Calculated properties

compound; symmetry; system; functional; volume [A^3/atom]
Zr2TiO6; Immm, no. 71; P = 5 GPa; LDA; 10
TaGeSi; Fdd2, no. 43; -; r²SCAN; 15
TaTi; Cmmm, no. 65; uniaxial strain ∥ [100]: +1.5%; PBEsol; 17
AlInMgO4; Imma, no. 74; -; MACE-MPA-0 (machine-learned potential); 11